[DFT-HSE06] CuAu-I ordered InGaAs₂ [P4̄m2, tetragonal], Ti incorporated on the Ga sublattice (Ti_Ga), ordered alloy, lowest-energy configuration for each charge state (remark: not checked against measurements): relaxation volume ΔV_rel of the 0 charge state = 5.0 Å^3, formation energy sensitivity to equibiaxial tensile strain in the (001) plane for the defect with charge 0, ∂E_form/∂ε = -53 meV/%, slope of the formation energy with tensile strain under uniaxial stress along [100] of the tetragonal cell, charge 0 = -26 meV/%
[DFT-HSE06] wurtzite ZnO [P63mc], interstitial Si, in the lowest form on its migration path (remark: a rival form or path lies close; not checked against measurements): relaxation volume at charge +4, Fermi level at the top of the valence band = 20.0 Å^3, trace of the relaxation volume tensor for q = +4, EF at the CBM = 30.3 Å^3